DFT results

Task: estimate the r2SCAN meta-GGA result for V6CoPd (Pm-3).
Answer: per-atom electron population of the occupied V(3d) states 4.0, occupied V 3d band centre relative to EF -1.81 eV, per-atom electron population of the occupied Co(3d) states 7.8, occupied Co 3d band centre relative to EF -2.40 eV, per-atom electron population of the occupied Pd(4d) states 9.0 and occupied Pd 4d band centre relative to EF -4.86 eV

Q: What does r2SCAN meta-GGA give for LuPdIn (P-62m)?
A: The resistivity–mean free path product along the worst axis is 21.9 ×10⁻¹⁶ Ω m².

Q: What does r2SCAN meta-GGA give for TaRh2 (I41/amd)?
A: The reflectance at 450 nm is 60 %, the reflectance at 550 nm is 62 %, the reflectance at 633 nm is 62 % and the reflectance at 650 nm is 62 %.

Q: What does r2SCAN meta-GGA give for Sc4Pd2CuAu (R-3m)?
A: The real part of the dielectric function at 633 nm is -4.6 and the optical dielectric constant (imaginary part, 633 nm) is 5.3.

Task: estimate the r2SCAN meta-GGA result for Zr2Cu3Zn (P63/mmc).
Answer: heat of formation -0.18 eV per atom

Q: What does r2SCAN+rVV10 give for K10Se4S (I4/m)?
A: The energy spacing of the two uppermost valence bands is 0.00 eV.

Q: What does r2SCAN meta-GGA give for Ag6Zn6In (P6/mmm)?
A: The electric field gradient Vzz at Zn is -3.51 ×10²¹ V/m², the ηQ(Zn) is 0.14, the Zn NQCC (absolute value) is 10.4 MHz, the highest nuclear quadrupole resonance frequency of zinc is 3.10 MHz, the electric field gradient Vzz at In is 13.3 ×10²¹ V/m² and the ηQ(In) is 0.00.

Task: estimate the r2SCAN+rVV10 shifted to the HSE06 gap result for Tl2IrI2Br4 (C2/m).
Answer: refractive index at 589 nm at 6° to the c axis 2.25, index of refraction at 31° to the b-axis for a wavelength of 589 nm 2.47 and real part of the refractive index at 589 nm with the electric field 34° off the a axis 2.62

Q: What does r2SCAN+rVV10 give for SrGa2Se4 (I422)?
A: The energy spacing of the two uppermost valence bands is 0.01 eV.

Q: What does HSE06 hybrid DFT give for NiPdAlF6 (C2/c)?
A: The largest sphere-integrated Ni moment magnitude is 1.75 Bohr magnetons and the largest sphere-integrated Pd moment magnitude is 0.83 Bohr magnetons.

Q: What does r2SCAN+U give for WMoO4 (Cmmm)?
A: The bulk modulus K is 234 GPa.

Task: estimate the r2SCAN+rVV10 result for CoSbTe3 (Pnma).
Answer: Fermi-level density of states g(EF) in the presence of SOC 0.07 per eV per atom